formula	symmetry	method	result	experimental value
BaCaHg2Al2	P-3m1	DFT-r2SCAN	crystallographic density D$_{x}$ 6.504 g/cc; average nearest-neighbor distance ⟨d$_{NN}$⟩ 2.987 Å; cell length a 4.777 Å; c-axis length 8.173 Å; average nearest-neighbor distance at the 12-coordinate Ca site 3.193 Å	-
InAl3AsSb3	R3m	DFT-r2SCAN	crystallographic density D$_{x}$ 4.549 g/cc; average nearest-neighbor distance ⟨d$_{NN}$⟩ 2.595 Å; cell length a 8.683 Å; c-axis length 10.67 Å; average nearest-neighbor distance at the 4-coordinate As site 2.561 Å	-
SrMgTl2	Fm-3m	DFT-r2SCAN	crystallographic density D$_{x}$ 7.637 g/cc; average nearest-neighbor distance ⟨d$_{NN}$⟩ 3.325 Å; cell length a 7.679 Å; average nearest-neighbor distance at the 8-coordinate Tl site 3.325 Å	-
BaO$_{2}$	Pa$\bar{3}$, No. 205	DFT-r2SCAN	crystallographic density D$_{x}$ 4.925 g/cc; average nearest-neighbor distance ⟨d$_{NN}$⟩ 1.899 Å; cell length a 6.112 Å; average nearest-neighbor distance at the 6-coordinate Ba site 2.693 Å	BaO2 (tetragonal, I4/mmm): density 5.43 g/cm³
Al5As4Sb	I-4m2	DFT-r2SCAN	crystallographic density D$_{x}$ 3.832 g/cc; average nearest-neighbor distance ⟨d$_{NN}$⟩ 2.489 Å; cell length a 4.087 Å; c-axis length 28.87 Å; average nearest-neighbor distance at the 4-coordinate Al site 2.503 Å	-
Au4GaAl3	P4/mmm	DFT-r2SCAN	crystallographic density D$_{x}$ 11.83 g/cc; average nearest-neighbor distance ⟨d$_{NN}$⟩ 2.763 Å; cell length a 4.356 Å; c-axis length 6.944 Å; average nearest-neighbor distance at the 8-coordinate Au site 2.786 Å	-
ordered AlP$_{0.6}$As$_{0.2}$Sb$_{0.2}$	R3m, No. 160	DFT-r2SCAN	crystallographic density D$_{x}$ 3.115 g/cc; average nearest-neighbor distance ⟨d$_{NN}$⟩ 2.413 Å; cell length a 3.996 Å; c-axis length 49.10 Å; average nearest-neighbor distance at the 4-coordinate Al site 2.452 Å	-
Cd$_{5}$HgS$_{4}$Te$_{2}$	P3m1, No. 156	DFT-r2SCAN	crystallographic density D$_{x}$ 5.553 g/cc; average nearest-neighbor distance ⟨d$_{NN}$⟩ 2.614 Å; cell length a 4.323 Å; c-axis length 21.18 Å; average nearest-neighbor distance at the 4-coordinate Hg site 2.601 Å	-